Computed values

orthorhombic GaB7N8 (space group No. 44), under 0.5 GPa pressure by B3LYP -> calculated lowest direct band-gap energy E_dir 3.518 eV